With optB88-vdW, we obtain for monoclinic Li2Ge4Sb5As (#8) (remark: doubtful: it includes the strain energy of another functional's geometry) a heat of formation of -0.04 eV atom⁻¹.
With GGA-PBEsol, we obtain for VPdSi2 (P4/mmm) a heat of formation of -0.37 eV atom⁻¹.
With DFT-LDA, we obtain for hexagonal YAl2 (#191) an average Fermi velocity of 6.134 10⁵ m/s.
Calculations on rhombohedral KBiSTe (#160) with HSE yield a computed minimum direct energy gap of 2.072 eV.